## MgCu$_2$Zn$_4$ in #139, manganese substitutional on magnesium, 1/4 substitution
DFT (PBEsol) results
average DOS within approximately ±0.4 eV of the Fermi level: 0.302 states/eV per atom
spin polarization around the Fermi energy: -6.10 %
total magnetic moment per cell: 3.362 μ_B
maximum site-projected spin moment: 3.519 μ_B

## ZrIrSn in #190
HSE06 hybrid DFT results
average DOS within approximately ±0.4 eV of the Fermi level: 0.257 states/eV per atom